Calculated properties

Q: What does HSE06 give for ordered NiWSi<sub>1.5</sub>Ge<sub>0.5</sub> [P4mm]?
A: The lowest optical phonon frequency at Γ (imaginary shown as negative) is 10.60 cm^-1.